crystal & space group & system & method & remark & result \\
\hline
VRh5 & - & (010) film, about 11 Å thick, with Ir for the outermost Rh & r²SCAN & - & D(E) averaged from about 0.2 eV below to about 0.2 eV above E$_{F}$ 0.923 states/eV per atom \\
Al$_{4}$CuRu(1 0 1) & P4/mmm & 10.0 Å film & r²SCAN & doubtful: the k-mesh, or the interpolation on it, may be too coarse & D(E) averaged from about 0.2 eV below to about 0.2 eV above E$_{F}$ 0.464 states/eV per atom \\
PtAg2 & - & (10-11) film, about 11 Å thick ({511} on the underlying cubic axes), with Au for the outermost Ag & rev-vdW-DF2 & - & D(E) averaged from about 0.2 eV below to about 0.2 eV above E$_{F}$ 0.397 states/eV per atom \\
Cu$_{2}$Ni$_{7}$ & P$\bar{6}$2m & - & HSE06 & - & D(E) averaged from about 0.2 eV below to about 0.2 eV above E$_{F}$ 0.438 states/eV per atom; spin polarisation in the vicinity of the Fermi level -49.42 %; max. atomic spin moment m$_{s}$ 0.988 μ_B \\